DFT results

reaction Ir(MeCp)(chd)* → Ir(cyclo[C(CH2)CHCHCHCH])(chd)* + H* on Ir(100), chd: 1,3-cyclohexadiene; r²SCAN+rVV10//rev-vdW-DF2 (remark: this method puts whole depositions too far uphill; an adsorbate's ring lies on the surface, and has nearly left its metal); reaction energy (each species adsorbed separately) -1.63 eV
reaction AlCpI* → AlI* + (Cp)* on Al-terminated Ni2Al3(10-11); r²SCAN+rVV10//rev-vdW-DF2 (remark: this method puts whole depositions too far uphill); reaction energy (each species adsorbed separately) -0.53 eV